Crystal	Space group	System	Theory	Remark	Result
SiO on Mo(111)	-	-	RPBE//rev-vdW-DF2	the same calculation in rev-vdW-DF2 missed its lab check on binding energies	free energy of adsorption with harmonic vibrational contributions at 200 °C and 10 Pa -2.42 eV; free energy of adsorption with harmonic vibrational contributions at 300 °C and 10 Pa -2.17 eV; free energy of adsorption with harmonic vibrational contributions at 400 °C and 10 Pa -1.93 eV
GaAs:Cd (F-43m, N_Cd = 3.4×10²⁰ cm⁻³, 1.56% of Ga sites)	-	periodic dopants in charge state q = 0, undoped lattice parameters from r2SCAN, w/o SOC	r2SCAN	not checked against measurements	no. of itinerant holes per dopant atom 1
neutral Si–N hydrolysis of Si(NHSiH₃)(OH)₂-NHSiH₃ (Si3N4 cluster model) in water	-	alternative associative route rather than the lowest found, in neat water with 3 additional explicit waters	ωB97M-V/C-PCM//B3LYP-D4	this method missed its lab check; ωB97M-V's Si-N barriers are far below those from measured etch rates	effective activation Gibbs energy at 25 °C (maximum rise above the lowest preceding minimum, reactants included) 106.0 kJ mol⁻¹
the reaction SiH3SiHSiH3* → SiH3SiH* + SiH3* on Si/Ti-terminated C54-TiSi2(131) (axes a < b < c)	-	-	harmonic transition-state theory on RPBE//rev-vdW-DF2	an adsorbate has partly split; the saddle has no imaginary mode on a rigid slab; the barrier may be too low, as DFT didn't follow the whole path	log10 of the backward rate constant in site⁻¹ s⁻¹ at 300 °C and unit coverages 4.6
bixbyite In₂O₃	Ia3̄, #206	Fᵢ defect, charge -1, atom: O with 4 In at 2.09 to 2.32 Å and 1 F at 2.45 Å, 2.4 Å from the defect	r2SCAN ΔSCF	such values missed their lab check	EB(O 1s) − EB(O 1s, perfect crystal) -0.69 eV; initial-state O 1s binding-energy shift with respect to the pristine crystal -0.78 eV; final-state term of the O 1s CLS (referenced to the defect-free bulk) 0.09 eV
[WO₂(OH)₂(H₂O)₂](aq) + C₆H₈O₇ ⇌ [WO(C₆H₆O₇)(OH)₂](aq) + 3 H₂O	-	ligand, in any protonation state: citrate	PBE0-D3(BJ)/SMD//B3LYP-D4 with 12 explicit outer waters	not checked against measurements, and ωB97M-V/SMD's mean absolute error on binding constants is 1.8 log units	log K at 25 °C 6.7
reaction Mo((CH3)3CN)2(N(CH3)2)(NH2)* → Mo((CH3)3CN)2(NH2)* + N(CH3)2* on Mo/N-terminated β-Mo2N(001)	-	-	rev-vdW-DF2	the program warned about an electronic state	breaking Mo-N bond distance at the TS 3.19 Å; magnitude of the imaginary frequency at the transition state in the rigid-slab approximation 175 cm^-1; net atomic Bader charges summed over the adsorbate in the transition state -1.41 e; zero-point energy correction to the forward activation energy -0.07 eV
gas-phase dissociation HfCp2Br2⁻ → HfCp2Br + Br⁻	-	-	ωB97M-V//ωB97X-D3(BJ)	not checked against measurements	dissociation energy (T = 0 K) 1.50 eV